Simulation summary

Calculations on the aqueous cleavage of the Si-O bond of Si-OH at a corner of the cage Si4O6, whose other corners bear H (a cluster model of SiO2) by acid hydrolysis with H3O⁺ (3 further explicit waters, etchant at 1 mol/L, associative path) with ωB97M-V/SMD//B3LYP-D4 (remark: this method missed its lab check; probably too high, as the hydronium must stay beside the bond) yield an electronic energy change on forming the reactant complex from the isolated reactants of -33.6 kJ/mol, an E<sub>el</sub>(TS1, Si-O formation) − E<sub>el</sub>(separated reactants) of -2.4 kJ/mol, an electronic energy of INT1 (adduct) relative to the isolated reactants of -9.0 kJ/mol, an electronic energy ΔE of the second TS (transfer of H) measured from the separated reactants of 7.9 kJ/mol, a ΔE<sub>el</sub>(separated reactants → adduct IM2) of 5.1 kJ/mol and an electronic energy of TS3 (H transfer) relative to the separated reactants of 12.0 kJ/mol.
Calculations on the wet chemical oxidation of the Si-Si bond in silicon (cluster model Si(OH)<sub>3</sub>-Si(SiH<sub>3</sub>)<sub>3</sub>) by aqueous HO<sub>2</sub>⁻ (3 further explicit waters, etchant at 1 mol/L, multistep oxidation) with ωB97M-V/SMD//B3LYP-D4 (remark: this method missed its lab check) yield an electronic energy change on forming the reactant complex from the isolated reactants of -88.4 kJ/mol, an electronic energy of the first transition state (Si–O bond formation with hydrogen transfer) with respect to the isolated reactants of -55.7 kJ/mol, a ΔE<sub>elec</sub> of the intermediate (adduct) vs. separated reactants of -80.0 kJ/mol, an E<sub>el</sub>(TS2) − E<sub>el</sub>(separated reactants) for Si-O bond formation, Si-Si and O-O bond cleavage and H transfer of -61.1 kJ/mol and a ΔE<sub>elec</sub> of the product complex vs. separated reactants of -595.1 kJ/mol.
With ωB97M-V/SMD//B3LYP-D4, we obtain for germanium–fluorine bond cleavage in Ge(OH)<sub>3</sub>-F by HF under aqueous conditions (3 further explicit waters, etchant at 1 mol/L, associative path) (remark: this method missed its lab check) an electronic energy change on forming the reactant complex from the isolated reactants of -39.0 kJ/mol, an electronic energy of the first transition state (Ge–F bond formation with hydrogen transfer) with respect to the isolated reactants of -34.7 kJ/mol, a ΔE<sub>elec</sub> of the intermediate (adduct) vs. separated reactants of -71.6 kJ/mol, an electronic energy of the second transition state (Ge–F bond breaking with hydrogen transfer) with respect to the isolated reactants of -32.3 kJ/mol and a ΔE<sub>elec</sub> of the product complex vs. separated reactants of -38.6 kJ/mol.
With ωB97M-V/SMD//B3LYP-D4, we obtain for water-induced rupture of the Ge–Ge bond in the model germanium cluster GeH(GeH<sub>3</sub>)<sub>2</sub>-GeH<sub>3</sub> with the aid of NH<sub>3</sub> in aqueous medium (3 further explicit waters, etchant at 1 mol/L, direct path with no adduct) (remark: this method missed its lab check) an electronic energy change on forming the reactant complex from the isolated reactants of -33.3 kJ/mol, a relative electronic energy of the bond-cleaved intermediate with a new group on the central atom (separated reactants as zero) of 65.9 kJ/mol, an electronic energy ΔE of the second TS (transfer of H) measured from the separated reactants of 104.3 kJ/mol and a ΔE<sub>elec</sub> of the product complex vs. separated reactants of 1.3 kJ/mol.
Calculations on Si–Si bond scission by OH⁻ in water for the silicon model cluster SiH(SiH<sub>3</sub>)<sub>2</sub>–SiH<sub>3</sub> (2 further explicit waters, etchant at 1 mol/L, associative path) with ωB97M-V/SMD//B3LYP-D4 (remark: this method missed its lab check) yield an electronic energy change on forming the reactant complex from the isolated reactants of -19.8 kJ/mol, an E<sub>el</sub>(TS1, Si-O formation) − E<sub>el</sub>(separated reactants) of -20.4 kJ/mol, an electronic energy of INT1 (adduct) relative to the isolated reactants of -35.1 kJ/mol, a ΔE<sub>el</sub>(TS2, Si–Si cleavage) vs. separated reactants of -1.2 kJ/mol, an electronic energy of IM2 (bond cleaved, new group attached to the centre) with respect to the isolated reactants of -20.9 kJ/mol and an electronic energy of TS3 (H transfer) relative to the separated reactants of -8.7 kJ/mol.
Calculations on the aqueous-phase hydrolysis of the In-N linkage by H<sub>3</sub>O⁺ in the InF<sub>2</sub>(H<sub>2</sub>O)-NHIn(OH)<sub>2</sub>(H<sub>2</sub>O) cluster representing InN (3 further explicit waters, etchant at 1 mol/L, hydrolysis) with ωB97M-V/SMD//B3LYP-D4 (remark: this method missed its lab check; includes the metal's uptake of water; the metal may hold too few waters; forms with a further bridge, which can be much lower, were left out) yield an electronic energy change on forming the reactant complex from the isolated reactants of -172.7 kJ/mol, an electronic energy of the transition state relative to the separated reactants (In-N breaks and H transfer) of -82.7 kJ/mol and a ΔE<sub>elec</sub> of the product complex vs. separated reactants of -171.3 kJ/mol.
With ωB97M-V/SMD//B3LYP-D4, we obtain for the breaking of the Si-N bond in a cluster model of SiCN, Si(CH<sub>3</sub>)(NH<sub>2</sub>)<sub>2</sub>-NHSiH<sub>3</sub>, on reaction with H<sub>2</sub>PO<sub>4</sub>⁻ in the aqueous phase (3 further explicit waters, etchant at 1 mol/L, associative path) (remark: this method missed its lab check) an electronic energy change on forming the reactant complex from the isolated reactants of -52.9 kJ/mol, an E<sub>el</sub>(TS1, Si-O formation) − E<sub>el</sub>(separated reactants) of -47.0 kJ/mol, an electronic energy of INT1 (adduct) relative to the isolated reactants of -90.1 kJ/mol, an electronic energy ΔE of the second TS (transfer of H) measured from the separated reactants of -54.9 kJ/mol, a ΔE<sub>el</sub>(separated reactants → adduct IM2) of -87.5 kJ/mol and an electronic energy of the third saddle point (Si-N breaking) relative to the separated-reactant limit of -66.5 kJ/mol.
With ωB97M-V/SMD//B3LYP-D4, we obtain for the breaking of the Ge-Si bond in a cluster model of SiGe, GeH<sub>2</sub>F-SiH<sub>3</sub>, on reaction with HF<sub>2</sub>⁻ in the aqueous phase (3 further explicit waters, etchant at 1 mol/L, associative path) (remark: this method missed its lab check) an electronic energy change on forming the reactant complex from the isolated reactants of -37.3 kJ/mol, an electronic energy of INT1 (adduct) relative to the isolated reactants of -38.5 kJ/mol, an electronic energy of IM2 (bond cleaved, new group attached to the centre) with respect to the isolated reactants of 99.0 kJ/mol, an electronic energy of the third transition state relative to the separated reactants (Ge-F forms and 2 H transfers) of 98.9 kJ/mol and a ΔE<sub>elec</sub> of the product complex vs. separated reactants of -72.6 kJ/mol.
With ωB97M-V/SMD//B3LYP-D4, we obtain for Cd(OH)(H<sub>2</sub>O)<sub>2</sub>–TeH + H2O (aqueous Cd–Te cleavage, CdTe cluster model) (3 further explicit waters, in pure water, hydrolysis) (remark: this method missed its lab check; a structure keeps a stray imaginary mode; includes the metal's uptake of water; the metal may hold too few waters) an electronic energy change on forming the reactant complex from the isolated reactants of -77.2 kJ/mol, a relative electronic energy of the Cd–Te cleavage transition state (separated reactants as zero) of -8.9 kJ/mol and a ΔE<sub>elec</sub> of the product complex vs. separated reactants of -6.5 kJ/mol.
Calculations on the aqueous cleavage of the Ge-Si bond of Ge(SiH3)(OH)2-SiH3 (a cluster model of SiGe) by water (6 further explicit waters, in pure water, direct path with no adduct) with ωB97M-V/SMD//B3LYP-D4 (remark: this method missed its lab check) yield an electronic energy change on forming the reactant complex from the isolated reactants of -52.4 kJ/mol, an electronic energy of the first transition state relative to the separated reactants (Ge-O forms, Ge-Si breaks and H transfer) of 92.2 kJ/mol, a relative electronic energy of the bond-cleaved intermediate with a new group on the central atom (separated reactants as zero) of 84.4 kJ/mol, an electronic energy of TS2 (2 H transfers) relative to the separated reactants of 91.0 kJ/mol and a ΔE<sub>elec</sub> of the product complex vs. separated reactants of -66.9 kJ/mol.
With ωB97M-V/SMD//B3LYP-D4, we obtain for the aqueous cleavage of the Si-Ge bond of Si(GeH3)2(OH)-GeH3 (a cluster model of SiGe) by HF with H3O⁺ (3 further explicit waters, etchant at 1 mol/L, its parts already together, associative path) (remark: this method missed its lab check) an electronic energy change on forming the reactant complex from the isolated reactants of -45.3 kJ/mol, an electronic energy of the first transition state (Si–F bond formation with hydrogen transfer) with respect to the isolated reactants of -17.9 kJ/mol, an electronic energy of INT1 (adduct) relative to the isolated reactants of -35.6 kJ/mol, an electronic energy of the second transition state (Si–Ge bond breaking with hydrogen transfer) with respect to the isolated reactants of 28.3 kJ/mol, an electronic energy of IM2 (bond cleaved, new group attached to the centre) with respect to the isolated reactants of 26.8 kJ/mol and a ΔE<sub>el</sub> for separated reactants → TS3 (2 H transferred) of 31.9 kJ/mol.
With ωB97M-V/SMD//B3LYP-D4, we obtain for the aqueous cleavage of the Sn-O bond of Sn(CH3)(OH)2-OSn(OH)2CH3 (a cluster model of a tin-oxo resist) by HF2⁻ with NH4⁺ (3 further explicit waters, etchant at 1 mol/L, its parts already together, a path on which the metal first binds the new group) (remark: this method missed its lab check; includes the metal's uptake of water; the metal may hold too few waters; forms with a further bridge, which can be much lower, were left out) an electronic energy change on forming the reactant complex from the isolated reactants of -111.4 kJ/mol, an E<sub>el</sub>(TS1, Sn-F formation) − E<sub>el</sub>(separated reactants) of -72.7 kJ/mol, an electronic energy of TS2 (Sn–F bond formation) relative to separated reactants of -109.8 kJ/mol, an IM2 electronic energy vs. isolated reactants (non-water ligand added to metal, target bond unbroken) of -138.2 kJ/mol and a ΔE<sub>el</sub> for separated reactants → TS3 (2 H transferred) of -93.4 kJ/mol.
Calculations on the breaking of the Ge-O bond in a cluster model of SiGe, Ge(SiH<sub>3</sub>)<sub>3</sub>-OH, on reaction with HF<sub>2</sub>⁻ in the aqueous phase (3 further explicit waters, etchant at 1 mol/L, associative path) with ωB97M-V/SMD//B3LYP-D4 (remark: this method missed its lab check) yield an electronic energy change on forming the reactant complex from the isolated reactants of -36.4 kJ/mol, an E<sub>elec</sub> rel. to isolated reactants (TS1, Ge-F formation, 2 × H transfer) of 3.2 kJ/mol, a ΔE<sub>elec</sub> of the intermediate (adduct) vs. separated reactants of -45.8 kJ/mol and a ΔE<sub>elec</sub> of the product complex vs. separated reactants of -64.3 kJ/mol.
With ωB97M-V/SMD//B3LYP-D4, we obtain for the aqueous cleavage of the Si-Si bond of SiF3-SiH2BH3⁻ (a cluster model of boron-doped silicon) by HF (3 further explicit waters, etchant at 1 mol/L) (remark: this method missed its lab check) an electronic energy change on forming the reactant complex from the isolated reactants of -24.1 kJ/mol and a ΔE<sub>elec</sub> of the product complex vs. separated reactants of -157.0 kJ/mol.
With ωB97M-V/SMD//B3LYP-D4, we obtain for acid hydrolysis of the Si–O bond in Si(OH)<sub>3</sub>-OTi(OH)<sub>3</sub> (titanium silicate cluster model) with H<sub>3</sub>O⁺ in aqueous solution (3 further explicit waters, etchant at 1 mol/L, associative path) (remark: this method missed its lab check; includes the metal's uptake of water; the metal may hold too few waters; forms with a further bridge, which can be much lower, were left out) an electronic energy change on forming the reactant complex from the isolated reactants of -97.6 kJ/mol, an electronic energy of the first transition state (Si–O bond formation with hydrogen transfer) with respect to the isolated reactants of -42.5 kJ/mol, a ΔE<sub>elec</sub> of the intermediate (adduct) vs. separated reactants of -62.9 kJ/mol, an E<sub>el</sub>(TS2, Si–O cleavage) − E<sub>el</sub>(separated reactants) of -48.0 kJ/mol and a ΔE<sub>elec</sub> of the product complex vs. separated reactants of -70.9 kJ/mol.
With ωB97M-V/SMD//B3LYP-D4, we obtain for the breaking of the Si-N bond by OH⁻(aq) in SiN_x modeled as the cluster Si(NH<sub>2</sub>)<sub>2</sub>(OH)-NHSiH<sub>3</sub> (2 further explicit waters, etchant at 1 mol/L, associative path) (remark: this method missed its lab check) an electronic energy change on forming the reactant complex from the isolated reactants of -67.3 kJ/mol, an electronic energy of the first transition state (Si–O bond formation with hydrogen transfer) with respect to the isolated reactants of -8.1 kJ/mol, a ΔE<sub>elec</sub> of the intermediate (adduct) vs. separated reactants of -62.2 kJ/mol, an electronic energy of TS2 (Si–N bond cleavage and 2 H transfers) relative to separated reactants of -15.2 kJ/mol and a ΔE<sub>elec</sub> of the product complex vs. separated reactants of -88.5 kJ/mol.
Calculations on Si–Si bond rupture in aqueous medium with F⁻ as the etching species (silicon represented by the cluster SiH<sub>2</sub>(SiH<sub>3</sub>)–SiH<sub>3</sub>) (6 further explicit waters, etchant at 1 mol/L, associative path) with ωB97M-V/SMD//B3LYP-D4 (remark: this method missed its lab check) yield an electronic energy change on forming the reactant complex from the isolated reactants of -26.9 kJ/mol, an E<sub>el</sub>(TS1, Si-F formation) − E<sub>el</sub>(separated reactants) of 6.7 kJ/mol, an electronic energy of INT1 (adduct) relative to the isolated reactants of 0.5 kJ/mol, an electronic energy of IM2 (bond cleaved, new group attached to the centre) with respect to the isolated reactants of 35.2 kJ/mol, an electronic energy of INT3 with respect to the isolated reactants, scissile bond broken and a new group attached to the central atom of 31.8 kJ/mol and a ΔE<sub>elec</sub>(TS4), 2 H transfers, referenced to separated reactants of 59.7 kJ/mol.
Calculations on the aqueous cleavage of the Si-O bond of Si(OSiH3)(OH)2-OSiH3 (a cluster model of SiO2) by OH⁻ (no further explicit waters, etchant at 1 mol/L, associative path) with ωB97M-V/SMD//B3LYP-D4 (remark: this method missed its lab check; with so few waters the separated reactants lie too high, so the etchant seems too reactive) yield an electronic energy change on forming the reactant complex from the isolated reactants of -95.8 kJ/mol, an electronic energy of the first transition state (Si–O bond formation with hydrogen transfer) with respect to the isolated reactants of -44.6 kJ/mol, a ΔE<sub>elec</sub> of the intermediate (adduct) vs. separated reactants of -105.4 kJ/mol, an E<sub>el</sub>(TS2, Si–O cleavage) − E<sub>el</sub>(separated reactants) of -70.7 kJ/mol and a ΔE<sub>elec</sub> of the product complex vs. separated reactants of -88.7 kJ/mol.
Calculations on aqueous Si-N bond scission in SiF<sub>3</sub>-NHSiF<sub>3</sub> (a cluster representing silicon nitride) by HF in the presence of H<sub>3</sub>O⁺ (3 further explicit waters, etchant at 1 mol/L, its parts already together, associative path) with ωB97M-V/SMD//B3LYP-D4 (remark: this method missed its lab check) yield an electronic energy change on forming the reactant complex from the isolated reactants of -30.8 kJ/mol, an electronic energy of the first transition state (Si–F bond formation with hydrogen transfer) with respect to the isolated reactants of -30.1 kJ/mol, an electronic energy of INT1 (adduct) relative to the isolated reactants of -76.6 kJ/mol, an electronic energy ΔE of the second TS (transfer of H) measured from the separated reactants of -44.7 kJ/mol, a ΔE<sub>el</sub>(separated reactants → adduct IM2) of -74.3 kJ/mol and an electronic energy of the third saddle point (Si-N breaking) relative to the separated-reactant limit of -62.9 kJ/mol.
Calculations on the breaking of the Sc-N bond in a cluster model of ScN, Sc(OH)F(H<sub>2</sub>O)-NHSc(OH)<sub>2</sub>(H<sub>2</sub>O), on reaction with OH⁻ in the aqueous phase (3 further explicit waters, etchant at 1 mol/L, hydrolysis) with ωB97M-V/SMD//B3LYP-D4 (remark: this method missed its lab check; includes the metal's uptake of water; the metal may hold too few waters; forms with a further bridge, which can be much lower, were left out) yield an electronic energy change on forming the reactant complex from the isolated reactants of -187.6 kJ/mol, an electronic energy of the transition state relative to the separated reactants (Sc-N breaks and H transfer) of -136.5 kJ/mol and a ΔE<sub>elec</sub> of the product complex vs. separated reactants of -236.2 kJ/mol.
Calculations on the cluster-model (Si10, H-capped, (111)-like) corner SiH-Si bond under oxidation by H<sub>2</sub>O<sub>2</sub> with NH<sub>3</sub> in aqueous solution (3 further explicit waters, etchant at 1 mol/L, its parts already together, multistep oxidation) with ωB97M-V/SMD//B3LYP-D4 (remark: this method missed its lab check) yield an electronic energy change on forming the reactant complex from the isolated reactants of -27.5 kJ/mol, an E<sub>el</sub>(TS1, Si-O formation) − E<sub>el</sub>(separated reactants) of 0.5 kJ/mol, an electronic energy of the intact-bond intermediate relative to the reactant asymptote of -15.3 kJ/mol, an electronic energy of the second transition state relative to the separated reactants (Si-O forms, Si-Si breaks and O-O breaks) of 13.9 kJ/mol and a ΔE<sub>elec</sub> of the product complex vs. separated reactants of -500.2 kJ/mol.
With ωB97M-V/SMD//B3LYP-D4, we obtain for the aqueous cleavage of the Si-N bond of Si(NH2)2(OH)-NH2 (a cluster model of silicon nitride) by HF with H3PO4 (3 further explicit waters, etchant at 1 mol/L, its parts already together, associative path) (remark: this method missed its lab check) an electronic energy change on forming the reactant complex from the isolated reactants of -81.7 kJ/mol, an electronic energy of the first transition state (Si–F bond formation with hydrogen transfer) with respect to the isolated reactants of -70.1 kJ/mol, an electronic energy of INT1 (adduct) relative to the isolated reactants of -126.6 kJ/mol, a ΔE<sub>el</sub>(separated reactants → adduct IM2) of -106.4 kJ/mol, an electronic energy of TS2 (2 H transfers) relative to the separated reactants of -102.8 kJ/mol and an IM3 adduct electronic energy (vs. free reactants) of -185.7 kJ/mol.
With ωB97M-V/SMD//B3LYP-D4, we obtain for Si-O cleavage by aqueous HF/HCl in a Si(OSiH<sub>3</sub>)<sub>3</sub>-OSiH<sub>3</sub> cluster representing SiO<sub>2</sub> (3 further explicit waters, etchant at 1 mol/L, its parts already together, associative path) (remark: this method missed its lab check) an electronic energy change on forming the reactant complex from the isolated reactants of -40.3 kJ/mol, an E<sub>elec</sub> rel. to isolated reactants (TS1, Si-F formation, 2 × H transfer) of -11.6 kJ/mol, an electronic energy of INT1 (adduct) relative to the isolated reactants of -31.0 kJ/mol, an electronic energy ΔE of the second TS (transfer of H) measured from the separated reactants of -29.4 kJ/mol, a ΔE<sub>el</sub>(separated reactants → adduct IM2) of -35.4 kJ/mol and an electronic energy of the third saddle point (Si-O breaking) relative to the separated-reactant limit of -35.0 kJ/mol.